DFT results

Crystal, Space group, Case, Method, Remark, Result
LaPd₆Te₂, I4mm, -, PET-MAD-S 1.6 (machine-learned potential), without LO-TO splitting, maximum zone-center phonon frequency (no LO-TO splitting) 194 1/cm
V₄AuC₂S (112̄0) surface, P6̄m2, 6.0 Å thick layer, r2SCAN+D3(BJ)-ATM, -, computed bandgap 0.00 eV
Ti₄SnBiN₂, P6̄m2, "neutral point defect V_Bi, pure-element reservoirs, 32-atom supercell", r2SCAN+rVV10, doubtful, formation enthalpy 0.70 eV
BaMgF4, Cmcm, "Au substituting for Mg, 1 in 4", PBEsol+D3(BJ), -, computed E_gap (HOMO-LUMO) 0.786 eV